When Cu<sub>2</sub>MnGaSe<sub>4</sub> (#121) is calculated with HSE06 hybrid DFT, the largest local spin magnetic moment μ<sub>spin</sub> is 4.426 Bohr magnetons. We ran DFT (PBEsol) on NaBaScSi<sub>2</sub>O<sub>7</sub> (#11) and found that its formation energy per atom is -3.02 eV per atom. When Sn at the Al position (7-fold site) in Mg<sub>3</sub>Ag<sub>2</sub>Al<sub>7</sub> (#166) (substituted fraction x = 1/28) is calculated with r2SCAN meta-GGA (remark: doubtful: the cells may differ in a second way, such as a distortion that only some of them made, so their differences needn't come from the stated change), the a-axis lattice constant is 5.464 Å, the lattice parameter c is 26.02 Å and the change in average atomic volume is 1.571 %. When the (010) surface of GaAlAsSb (Pmm2) (14.6 Å film) is calculated with HISS, the computed E<sub>g</sub> (direct) is 1.705 eV. When the (010) surface of PtPd<sub>5</sub>Cu<sub>6</sub> (#65) (18.9 Å slab) is calculated with HSE06 hybrid DFT, the computed bandgap energy is 0.00 eV. When Gd<sub>2</sub>ZrO<sub>5</sub> (#63) is calculated with DFT (PBEsol), the transverse acoustic velocity v<sub>T</sub> in polycrystalline form is 2.596 km/s and the Θ<sub>D</sub> (elastic) is 346.5 K. We ran r2SCAN meta-GGA on IrPt<sub>4</sub>Pd<sub>3</sub> (#12) and found that its a-axis lattice constant is 5.518 Å, its b is 5.513 Å and its lattice parameter c is 8.343 Å. We ran DFT (PBEsol) on the (100) surface of CaMgZn<sub>2</sub>Al (#119) (6.3 Å slab) and found that its specific surface energy is 1.01 J/m^2. When a neutral F interstitial in HgMnF6 (R-3) (32-atom cell, from the pure elements) is calculated with TM (remark: doubtful: it includes the strain energy of another functional's geometry), the defect formation energy is 0.46 eV. When Ag4Hg2SiGeS2Te6 (Cm) is calculated with HSE06 hybrid DFT, the computed bandgap energy is 0.85 eV. We ran r2SCAN+rVV10 on the (11-20) surface of Rh<sub>4</sub>Co (#166) (4.0 Å slab) (remark: doubtful) and found that its magnetization M is 0.67 μB per atom. When Ni2Zn3Ge (Fd-3m) is calculated with DFT (PBEsol), the formation energy per atom is -0.25 eV per atom.